## PbFCl-type ClFSr
GW (G0W0 from PBE) results
calculated band gap: 8.74 eV